{"compound": "amorphous 33.3Ta2O5·66.7TeO2", "method": "r²SCAN+rVV10", "remark": "a learned potential made the glass", "mass per unit volume [g/cm³]": 6.567, "Young's modulus (Y) [GPa]": 75.1, "average cation CN": 4.86, "mean bond length [Å]": 1.956, "ΔE_form [eV/atom]": -2.14}